Simulation summary

Task: estimate the r²SCAN+rVV10 result for Ba3H5I (Cmcm, no. 63).
Answer: V/N 21 Å³ per atom

Task: estimate the DFT (r2SCAN) result for HgGa4As4S (R3m, no. 160).
Answer: K0 69 GPa

Q: What does r²SCAN+rVV10 give for the (1 1 0) surface of vacancy-ordered double perovskite Rb2PdBr6?
A: The γ_surf is 0.2 J/m^2.

Q: What does DFT (r2SCAN) give for the (3 3 1) surface of NaCd intermetallic (Fd-3m, no. 227)?
A: The γ_surf is 0.4 J/m^2.

Q: What does DFT (r2SCAN) give for a S interstitial defect (S_{i}) in scandium zirconium nitride Sc8ZrN6 (R-3, no. 148)?
A: The S–host binding energy for a single guest atom is 3.92 eV, the relaxation volume of one S interstitial is 13.3 Å3 and the net spin moment change of the simulation cell after inserting one sulfur atom is 0.00 μ_B.

Q: What does r²SCAN+rVV10 give for the (01-15) surface of InSbTe2 (R3m, no. 160)?
A: The γ_surf is 0.3 J/m^2.

Q: What does r²SCAN+rVV10, averaged at 300 K give for Ta3O6N (Cm, no. 8)?
A: The ⟨mh*⟩ is 24.00 m_e.

Q: What does hybrid DFT (HSE06) give for the potassium praseodymium cadmium telluride KPrCdTe3 (Cmcm, no. 63) (remark: 4f levels left out)?
A: The calculated VBM–CBM gap is 2.1 eV.